Si(111):Cl with one Cl per top Si, etch step (*Si)2SiCl2 + F2(g) → (*Si)SiCl2F + *SiF (F2 breaking the Si-Si back bond; once the site has reacted with 1 Cl2), 1.15 nm² slab cell
functional: r2SCAN+rVV10
remark: this method missed its lab check on barriers; a lower path may exist; a structure isn't fully relaxed; an adsorbed atom starts beneath the surface; includes the strain of a crowded layer; other bonds change too
activation energy of the reverse reaction: 8.03 eV

porous organosilicate glass (SiCOH) with two methyl groups to three Si (modelled as Si27C18O45H54), one Cl2 molecule, at one cell's bottleneck, centred 2.71 Å from the nearest atom of the undisturbed glass, closest contact Cl to H 2.78 Å
functional: PBE0-D3(BJ) on r2SCAN+rVV10 geometries
remark: not checked against measurements; the glass is a bond-switching model; for the intact gas, which may also react with the glass; what the saddle joins is unconfirmed; the barrier is only a lower bound for its path
permeation activation energy EP (maximum along the most favorable pathway through the glass, measured from the free gas): -0.26 eV
migration energy Em (deepest site to the peak of the lowest-barrier path across the glass): 0.20 eV

boron-doped SiGe (F-43m) with a dopant concentration of 3.7×10²⁰ atoms/cm³ (1.56% of the silicon replaced), atomically ordered alloy, neutral dopants on a regular lattice, r2SCAN cell of the dopant-free crystal, SOC off
functional: TASK on r2SCAN geometries
remark: not checked against measurements
doping-induced valence band edge shift (aligned at the host cores): 0.047 eV
remaining spectral weight at the top of the valence band: 99 %
percentage contribution of boron to the valence band maximum (VBM): 1.0 %
shift of the conduction band minimum on doping, referenced to the host atomic cores: 0.033 eV
Bloch character retained by the conduction band edge: 100 %
projection of the CBM state onto B: 0.4 %

cubic In4AsP3 [No. 215], Zn_i, alloy with an ordered atomic arrangement
functional: HSE06 + a hydrogenic model with r2SCAN's band mass
remark: a lower state may be missing; not converged with the cell's size; this method missed its lab check
trap level Et − Ev (1+/0): 1.15 eV
trap depth Ec − Et (1+/0): 0.00 eV

orthorhombic NiSi [No. 62], copper diffusion via vacancies, Ni sublattice, paired with V_Ni, lattice parameters b < a < c
functional: DFT-r2SCAN
remark: this method missed its lab check
extrinsic diffusion activation energy (fixed vacancy concentration): 2.30 eV

isolated cobalt adatom at an A step on Co(0001)
functional: RPBE
remark: the same calculation in r2SCAN+rVV10 missed its lab check on barriers
diffusion barrier for hops on the terrace above the step: 0.115 eV
barrier to adatom hopping along the ascending step edge, on the lower terrace side: 0.400 eV
Ea for step descent by hopping (initial state at the upper step edge): 0.665 eV
Ehrlich-Schwoebel (ES) barrier, hopping mechanism, as descent saddle minus terrace saddle: 0.665 eV
descent saddle-point energy for the exchange mechanism, relative to the upper-edge adsorption site: 0.358 eV
Schwoebel barrier for exchange at the step edge (descent saddle less terrace saddle): 0.359 eV

gas-phase reaction ZnMe(NHiPr) → ZnHMe + HN=CMe2
functional: CCSD(T)//PBE0-D3(BJ)
remark: not checked against measurements
Δ‡H at 298 K (one step): 157.3 kJ mol⁻¹

Pca2₁ HfO2 with 3.12% Ni on cation sites, compensated by vacancies on 1.56% of O sites, σ = 0, one Hf31NiO63 SQS supercell, coherent polarization reversal with polar/spacer layer exchange
functional: DFT (LDA)
remark: not checked against measurements; another path to the same state is lower
ferroelectric switching barrier: 139.3 meV per formula unit